{"compound": "hexagonal ThIr3B2", "space_group": "No. 191", "method": "r²SCAN", "energy of formation [eV per atom]": -0.75}
{"compound": "rhombohedral ordered Mg0.5Cd0.5Cl2", "space_group": "No. 166", "method": "HSE06+D3", "energy of formation [eV per atom]": -1.70}
{"compound": "B19 MoIr", "space_group": "Pmma", "method": "r²SCAN", "energy of formation [eV per atom]": -0.34}
{"compound": "rhombohedral GaAlSe3", "space_group": "No. 160", "method": "r2SCAN+rVV10", "bulk modulus [GPa]": 41}
{"compound": "tetragonal LaNi2As2", "space_group": "No. 139", "method": "r²SCAN", "ratio of the second-greatest to the greatest of the three principal plasma energies": 0.88, "share of sunlight that a flat surface absorbs [%]": 45, "transmittance of daylight through a film 10 nm thick [%]": 37, "plasmonic quality −ε1/ε2 at 633 nm": 0.05, "reflectance at 633 nm [%]": 53, "contrast of the reflectance between polarisations at 633 nm [points]": 24}
{"compound": "tetragonal Hf5AuBi2", "space_group": "No. 140", "method": "r2SCAN+rVV10", "energy of formation [eV per atom]": -0.30}
{"compound": "hexagonal W2OsN", "space_group": "No. 194", "method": "r²SCAN", "resistivity times mean free path [10⁻¹⁶ Ω m²]": 17.1, "resistivity times mean free path, along the best axis [10⁻¹⁶ Ω m²]": 13.0, "resistivity times mean free path, along the worst axis [10⁻¹⁶ Ω m²]": 46.4, "spin polarisation of the current, negative for the minority spin [%]": 0.00}
{"compound": "tetragonal Sn5PoTe4(001) surface", "space_group": "No. 107", "method": "r2SCAN+rVV10", "surface energy [J/m²]": 0.34}
{"compound": "Ba3CaCe3ThAs8", "space_group": "R-3m", "method": "r2SCAN+rVV10", "net moment [μB per atom]": 0.00}
{"compound": "monoclinic CuO", "space_group": "No. 15", "system": "temperature: 100", "method": "Boltzmann equation in r2SCAN+U", "mean width of the phonons, as a share of their frequency, at 100 K by the Boltzmann equation in r2SCAN+U [%]": 0.09, "share of the lattice thermal conductivity that is tunnelling between modes at 100 K by the Boltzmann equation in r2SCAN+U [%]": 0.03}
{"compound": "tetragonal ZnB2Se4", "space_group": "No. 82", "method": "PBEsol", "volume [Å³ per atom]": 18.2}
{"compound": "hexagonal Co3Be4B2(30-32) surface", "space_group": "No. 189", "system": "no spin", "method": "r²SCAN", "surface energy [J/m²]": 2.33}